clean Ir(111) surface, band of the symmetric Ir-O stretch of O bonded to three Ir (one mode per cell) at the reacting site after the step RuO4 → RuO3* + O*, computational cell 1.0 nm² in area; PBEsol (remark: the product may have lower forms); average interatomic distance in the bonds that stretch: 2.043 Å
Ta (Im-3m, #229), Mg_Ta at a ⟨100⟩-type edge dislocation, Burgers vector b = ⟨100⟩, ξ = ⟨011⟩, glide on (011), linear defect density of 1 per 9.3 Å; PBEsol (remark: the same calculation in r2SCAN missed its lab check); segregation energy to the dislocation, sign chosen so that positive means attraction: 0.71 eV